First-principles data

crystal & space group & functional & mean electron effective mass [electron masses] \\
\hline
orthorhombic Cu4TiTe2S2 & Fmm2 & AM05 & 0.62 \\